Calculated properties

Na2O6BrCl (space group Cm)
functional: DFT (PBE)
conduction-band effective mass: 0.92 m_0

MnCo2Cr2O8 (space group C2/m)
functional: PBE+U
magnetic moment per atom: 0.08 Bohr magnetons per atom

trigonal MgZn2S3 (space group P3m1, #156), at 2 GPa
functional: DFT (PBE)
unit cell dimension a: 3.871 angstrom
cell length c: 9.509 angstrom
mass per unit volume: 3.381 g cm⁻³
mean NN distance: 2.352 angstrom
average distance from the S site to its 4 nearest neighbors: 2.373 angstrom

cubic Rb2PbCl6 (space group Fm-3m, #225)
functional: BLYP
polycrystalline Poisson's ratio ν (Hill average): 0.319
longitudinal wave speed cL in a polycrystal: 2.002 km s⁻¹
transverse elastic wave velocity in the polycrystal: 1.033 km s⁻¹
θD from the mean sound velocity: 105.5 K

orthorhombic ordered InSe0.5S0.5 (space group Pmn21, #31), +1.6% biaxial strain in the (001) plane, other dimensions held
functional: DFT (PBE)
remark: doubtful
conduction-band effective mass: 0.50 m_0

monoclinic CrTiCN (space group Pm, #6)
functional: r2SCAN meta-GGA
volume: 9.4 Å³/atom

monoclinic TaVMoSi6 (space group P2, #3), at 6 GPa
functional: DFT (PBE)
volume: 13.3 Å³/atom

monoclinic PtPdGeSi (space group P21/m, #11)
functional: TPSS
volume: 15.7 Å³/atom

orthorhombic NiCoB2 (space group Pmn21, #31)
functional: SevenNet-l3i5 (machine-learned potential)
Hill shear modulus: 86.42 GPa
VRH Young's modulus: 235.9 GPa

hexagonal Cr3C2N (space group P-62m, #189)
functional: DFT (PBE)
remark: doubtful
average DOS within approximately ±0.2 eV of the Fermi level: 0.405 states/eV per atom

orthorhombic ordered W0.5Mo0.5 (space group Cmmm, #65)
functional: DFT (PBEsol)
unit cell dimension a: 3.145 angstrom
unit cell dimension b: 4.447 angstrom
cell length c: 4.443 angstrom
mass per unit volume: 14.95 g cm⁻³
mean NN distance: 2.722 angstrom
shortest Mo–X distance (X in the first shell): 2.722 angstrom

BaCdSb2 (space group I4/mmm), on the lattice of BaMnSb2
functional: DFT (PBE)
mean NN distance: 3.130 angstrom
average distance from the Cd site to its 4 nearest neighbors: 2.931 angstrom

Ti2HfMoC4 (space group C2/m)
functional: PET-OMAD-S (machine-learned potential)
Hill shear modulus: 156.5 GPa
VRH Young's modulus: 388.2 GPa
polycrystalline Poisson's ratio ν (Hill average): 0.240
longitudinal wave speed cL in a polycrystal: 7.439 km s⁻¹
transverse elastic wave velocity in the polycrystal: 4.350 km s⁻¹
θD from the mean sound velocity: 655.9 K

HfZrTi2O8 (space group C2/m)
functional: DFT (PBE)
shortest Hf–X distance (X in the first shell): 2.067 angstrom
longest Hf bond length in the first coordination shell: 2.111 angstrom

defect chalcopyrite CdGa2Se4 (space group I-4, #82), +1% biaxial strain in the (110) plane
functional: r2SCAN meta-GGA
calculated electronic band gap: 1.85 eV
measured: unstrained CdGa2Se4 (I-4): band gap 2.43 eV (single crystal, photoelectric measurements)

monoclinic PdNi3Ge2Si2 (space group Pm, #6), +1.6% biaxial strain in the (100) plane
functional: DFT (PBEsol)
volume: 13.4 Å³/atom

hexagonal MnFe2Co (space group P-6m2, #187)
functional: MEAM (force field)
remark: without LO-TO splitting
highest-frequency Γ mode without LO–TO splitting: 293 1/cm

trigonal ordered Hf0.25Zr0.75Se2 (space group P-3m1, #164), +1.5% biaxial strain in the (0001) plane, other dimensions held
functional: PBE+D3(BJ)
mean NN distance: 2.686 angstrom
shortest Hf–X distance (X in the first shell): 2.679 angstrom
longest Hf bond length in the first coordination shell: 2.679 angstrom

triclinic Eu2Mg7F18 (space group P-1, #2)
functional: PBE+U
formation energy per atom: -3.88 eV/atom

CaH4ZnO4, sheet, -0.5% biaxial strain in its plane
functional: GLLB-SC
remark: doubtful
mh* (harmonic average over directions): 1.548 m_0

rhombohedral BiFeO3, +1.5% biaxial strain in the (0001) plane
functional: SevenNet-l3i5 (machine-learned potential)
strain-induced change in total energy: 4.776 meV/atom
average in-plane normal stress (+ tensile, − compressive): 3.909 GPa

SnSSe, two-dimensional crystal, -1.2% biaxial strain in its plane
functional: r2SCAN meta-GGA
strain-induced change in total energy: 3.687 meV/atom
mean in-plane 2D stress (positive = tensile): -1.168 N/m

tetragonal TiHfCN (space group P4/mmm, #123)
functional: DFT (PBE)
average DOS within approximately ±0.2 eV of the Fermi level: 0.293 states/eV per atom
mean carrier speed at the Fermi energy: 6.691 10⁵ m/s

YLuP4C4 (space group P4/m)
functional: DFT (PBEsol)
volume: 14.6 Å³/atom